Computed values

r²SCAN+D3(BJ) run on BSeF (Amm2), on the lattice of BSF finished: lowest optical phonon at the zone centre (negative if imaginary) = 94.93 cm⁻¹
GGA-PBEsol run on MgLaSi (I4_1md) finished: lowest optical phonon at the zone centre (negative if imaginary) = 79.57 cm⁻¹
r²SCAN run on SnInAg (Ima2) finished: lowest optical phonon at the zone centre (negative if imaginary) = 35.27 cm⁻¹
GGA-PBEsol run on La2SSeH2 (P-3m1) finished: lowest optical phonon at the zone centre (negative if imaginary) = 99.23 cm⁻¹, mean electronic relative permittivity = 8.101, long-wavelength refractive index (mean over directions) = 2.846, birefringence (extraordinary less ordinary index) = -0.053
MACE-MPA-0 (machine-learned potential) run on Ga4AlP3As2 (Imm2) finished: lowest optical phonon at the zone centre (negative if imaginary) = 70.00 cm⁻¹
HSE run on Li3H2F (Immm) finished: lowest optical phonon at the zone centre (negative if imaginary) = 269.6 cm⁻¹
GGA-PBEsol run on AlRuMn (P4/nmm), on the lattice of MnFeAl finished: lowest optical phonon at the zone centre (negative if imaginary) = 167.4 cm⁻¹
rVV10 run on TlGaSSe (C2/m) finished: lowest optical phonon at the zone centre (negative if imaginary) = 30.06 cm⁻¹
GGA-PBEsol run on TiMnSn2O8 (Immm) finished: lowest optical phonon at the zone centre (negative if imaginary) = 91.55 cm⁻¹
PET-OMAD-S+D3(BJ) (machine-learned potential) run on Ga2Cd2S5 (P-3m1), on the lattice of Mg2Ga2S5 finished: lowest optical phonon at the zone centre (negative if imaginary) = 33.94 cm⁻¹
GGA-PBEsol run on WNb2Si6 (C222) finished: lowest optical phonon at the zone centre (negative if imaginary) = 144.6 cm⁻¹, electron-phonon coupling constant λ = 0.298, electrons' mean free path at 300 K = 7.621 nm
GGA-PBEsol run on Pt3Ti3Ge2Si (I-4m2) finished: lowest optical phonon at the zone centre (negative if imaginary) = 91.47 cm⁻¹
PET-OMat-S+D3(BJ) (machine-learned potential) run on tetradymite-type Bi2Te2Se finished: lowest optical phonon at the zone centre (negative if imaginary) = 39.28 cm⁻¹
SevenNet-0+D3(BJ) (machine-learned potential) run on Mg3LiKO4 (Cm) finished: lowest optical phonon at the zone centre (negative if imaginary) = 102.3 cm⁻¹
r²SCAN run on Zr5In3 (Cmmm) finished: lowest optical phonon at the zone centre (negative if imaginary) = 17.55 cm⁻¹
SevenNet-l3i5 (machine-learned potential) run on ilmenite-type MnNaCl3, +1.5% biaxial strain in the (11-20) plane finished: lowest optical phonon at the zone centre (negative if imaginary) = 76.15 cm⁻¹